Formula & Space group & Case & Functional & Remark & Result \\
\hline
Ti2CoNi3Al10 & Amm2 & - & r2SCAN meta-GGA & - & calculated density 4.583 g/cm^3; mean nearest-neighbor separation 2.488 Å; unit cell dimension a 5.515 Å; b 5.513 Å; lattice parameter c 14.31 Å; mean nearest-neighbour (NN) distance of nickel for a coordination number of 12 2.575 Å \\
ScRhAs & P-62m & (10-10) surface, 22.7 Å film & MACE-MPA-0 (machine-learned potential) & - & γ_surf 1.42 J/m² \\
orthorhombic K2BC3N3 & Fdd2, no. 43 & selenium dopant on a nitrogen site (4-fold site), 1 in 12 & GGA-PBEsol & - & total magnetization of the cell 1 Bohr magnetons; maximum spin magnetic moment on a single atom 0.287 Bohr magnetons \\
orthorhombic NaGaPH & Cmc2_1, no. 36 & - & GGA-PBEsol & doubtful & CBM effective mass 0.32 m0 \\
tetragonal CsTl2NbTe4 & I-42m, no. 121 & - & HSE06 hybrid DFT & - & atomic volume 41.2 A^3/atom \\
tetragonal Hf5MoRu4 & P4/mmm, no. 123 & (101)-oriented surface, 9.5 Å film & vdW-DF-C09 & doubtful: it includes the strain energy of another functional's geometry & γ_surf 3.30 J/m² \\
Pt9In2Bi & P4/mmm & neutral Pt vacancy (site 2 of 4), 24-atom cell, from the pure elements & HSE06 hybrid DFT & doubtful: it includes the strain energy of another functional's geometry & ΔEf 1.09 eV \\
rhombohedral ScSnO2 & R-3m, no. 166 & neutral tin vacancy, 28-atom cell & r2SCAN meta-GGA & - & DOS within ~0.4 eV of EF 0.095 states/eV per atom \\
tetragonal Ca3Mg2Al & P4/mmm, no. 123 & - & r2SCAN+rVV10 & - & DOS within ~0.2 eV of EF 0.638 states/eV per atom \\
Cu3Au-type Mn3Sb & - & (111)-oriented surface, 4.3 Å film & r2SCAN meta-GGA & - & computed electronic band gap 0.00 eV \\
Heusler TiCo2Al & - & tantalum dopant on a cobalt site, 1 in 16 & DFT-LDA & - & DOS within ~0.4 eV of EF 0.855 states/eV per atom; spin polarisation near the Fermi level 2.22 %; total magnetization of the cell 1.566 Bohr magnetons; maximum spin magnetic moment on a single atom 0.250 Bohr magnetons \\
tetragonal Ti4CoBi2 & I4/mcm, no. 140 & (101)-oriented surface, 8.7 Å film & GGA-PBEsol & - & mean nearest-neighbor separation 2.506 Å; extent of the slab's atomic coordinates along the surface normal 7.696 Å; minimum distance between any two atoms 2.208 Å \\
cubic Cr3Ge & Pm-3n, no. 223 & gallium dopant on a chromium site, 1 in 24 & HSE06 hybrid DFT & - & DOS within ~0.4 eV of EF 0.497 states/eV per atom \\
L12 TiRh3 & - & bismuth dopant on a titanium site, 25% Bi & HSE06 hybrid DFT & - & DOS within ~0.4 eV of EF 0.474 states/eV per atom \\
MnAu2Al & P63/mmc & neutral Al-on-Mn antisite, 32-atom cell, from the pure elements & GGA-PBEsol & - & ΔEf -0.77 eV \\
orthorhombic MgSn2O5 & Cmc2_1, no. 36 & neutral tin vacancy (site 2 of 2), 32-atom cell, from the pure elements & HSE06 hybrid DFT & - & ΔEf 7.97 eV \\
C15 LuRh2 & Fd-3m & Ni substituting for Rh, 1 in 16 & HSE06 hybrid DFT & - & DOS within ~0.4 eV of EF 0.545 states/eV per atom \\
orthorhombic YAlGeO5 & Pbam, no. 55 & indium dopant on a germanium site, 1 in 4 & GGA-PBEsol & - & total magnetization of the cell 1 Bohr magnetons; maximum spin magnetic moment on a single atom 0.129 Bohr magnetons \\
Ru4Ni3 & - & film, in (100) orientation,, about 8 Å thick ({221} on the underlying cubic axes), with Rh for the outermost Ru & DFT-LDA & - & vacuum work function 4.76 eV \\
tetragonal Ga2Al3N5 & I-4m2, no. 119 & tin dopant on an aluminum site (site 1 of 2), 1 in 15 & HSE06 hybrid DFT & doubtful: it includes the strain energy of another functional's geometry & substitution energy 5.80 eV \\
Nb5Au & P2/m & - & GGA-PBEsol & - & atomic volume 17.3 A^3/atom \\
perovskite potassium tantalate & - & calcium dopant on a potassium site, 1 in 8 & r2SCAN meta-GGA & - & unit cell dimension a 3.989 Å; ⟨dNN⟩ (dopant site, 12-fold coordination) 2.754 Å; change in average atomic volume -0.119 % \\
orthorhombic Sn4Sb2TeSe & Fmm2, no. 42 & neutral tin vacancy (next to 2 Sb, 2 Se and 2 Te), 32-atom cell, from the pure elements & r2SCAN meta-GGA & - & ΔEf 0.16 eV \\
orthorhombic MgSn7O8 & Amm2, no. 38 & - & rMS-RPBEl & - & computed electronic band gap 0.85 eV \\
stetindite (cerium(IV) silicate) & - & (110)-oriented surface, 9.9 Å film & HSEsol & - & ionization potential 8.52 eV \\
Rb2PdF5 & P4/mmm & neutral F interstitial, 32-atom cell, from the pure elements & LAK & doubtful: it includes the strain energy of another functional's geometry & ΔEf -1.27 eV \\
orthorhombic Rb2AsP2 & Fmmm, no. 69 & neutral rubidium vacancy (8-fold site), 50-atom cell & MS-PBEl & doubtful: the moment doesn't fit the electron count, so bands are partly filled on this k-mesh & computed maximum gap around the Fermi energy 0.956 eV; computed electronic gap between occupied and empty levels 0.000 eV \\
orthorhombic SrSnSeTe & Pmm2, no. 25 & silver dopant on a strontium site, 1 in 8 & r2SCAN meta-GGA & - & substitution energy 4.36 eV \\
Hf2O & - & (001) film, about 8 Å thick & HSEsol & - & vacuum work function 3.32 eV \\
Sn3GeSi6 & Cm & neutral Si vacancy (site 6 of 6), 30-atom cell, from the pure elements & SevenNet-l3i5 (machine-learned potential) & - & ΔEf 0.63 eV \\
LaHBr2 & P63/mmc & sheet, 3 layers & rev-vdW-DF2 & - & ionization potential 7.19 eV \\
orthorhombic Hg3STe2 & Cmc2_1, no. 36 & (100)-oriented surface, 20.0 Å film & PET-OMat-S+D3(BJ) (machine-learned potential) & - & γ_surf 0.25 J/m² \\